Simulation summary

gaseous TaO2Br (name: bromodioxotantalum) was studied in ωB97M-V//ωB97X-D3(BJ) (remark: not checked against measurements), where its IP_vert equals 10.75 eV, its first adiabatic ionization energy equals 10.43 eV, its vertical electron affinity equals 2.63 eV, its EA_ad equals 2.79 eV and its vertical detachment energy (VDE) of the anion equals 3.00 eV.
single Pb atom on freestanding monolayer 1H-MoS2 with a V_Mo defect (where it lands) was studied in r2SCAN+rVV10 (remark: this method missed its lab check), where its atom-to-midplane distance of the sheet equals 3.00 angstrom.
Within scalar-relativistic Hartree-Fock, the Mg + Ti system (two neutral atoms in free space) (lowest electronic state found, relative to the separate atoms) (remark: not checked against measurements) is found to have a potential energy of interaction with the atoms 1 Å apart of 71.40 eV, a potential energy of interaction with the atoms 1.1 Å apart of 47.52 eV, a potential energy of interaction with the atoms 1.2 Å apart of 32.07 eV, a potential energy of interaction with the atoms 1.3 Å apart of 22.26 eV, a potential energy of interaction with the atoms 1.4 Å apart of 15.93 eV and a potential energy of interaction with the atoms 1.5 Å apart of 11.79 eV.
Within transition-state theory on ωB97M(2)//PBE0-D3(BJ), the gas-phase reaction InH2(NH2) → InH + NH3 (remark: not checked against measurements) is found to have a log10 of the first-order rate coefficient at the high-pressure limit, in s⁻¹, at 200 °C of -10.9, a log10 of the first-order rate coefficient at the high-pressure limit, in s⁻¹, at 300 °C of -6.6 and a log10 of the first-order rate coefficient at the high-pressure limit, in s⁻¹, at 400 °C of -3.6.
Within B3LYP-D4/C-PCM, the first transition state in the aqueous cleavage of the Si-O bond of SiF3-OSi(OH)3 (a cluster model of SiO2) by water (helped by NH4⁺) (3 further explicit waters, etchant at 1 mol/L, associative path; at this point: Si-O forms) is found to have a Si–O_LG distance (LG: leaving group) of 1.591 angstrom, a modulus of the imaginary frequency ω_i of 143 cm^-1, a Si-O distance (forming bond) of 2.253 angstrom and an angle between the forming bond and the leaving-group bond of 82 degrees.
The etch step (*O)Si(CH3)3 + COF2(g) → (*O)SiF(CH3)2 + CH3(COF)(g) (COF2 replacing CH3) on (101) surface of α-cristobalite SiO2 bearing 2.4 trimethylsiloxy and 2.4 OH groups per nm² (1.63 nm² cell) was studied in r2SCAN+rVV10 (remark: the saddle may be that of another motion), where its ΔE_ZPE for the barrier measured from the adsorbed state equals 0.00 eV and its ZPE correction to E_TS (referenced to separated reactants) equals 0.02 eV.
the gas-phase dissociative ionization e⁻ + ScEtCl2 → ScEtCl + Cl⁺ + 2 e⁻ was studied in ωB97M-V//ωB97X-D3(BJ) (remark: not checked against measurements), where its 0 K thermochemical threshold energy equals 18.37 eV.
The jump of one host Si atom into a neighboring Si vacancy in ScSi (Cmcm) (3.99 Å jump with fractional vector -1, 0, 0) was studied in PBEsol + a wind-force scattering model (remark: the same calculation in r2SCAN missed its lab check; not relaxed in its magnetic state; its sign is often wrong in transition metals), where its electron-wind coefficient K = Z*_wind ρ for current along the jump (negative for a push along the electron flow) equals -226 micro-ohm cm.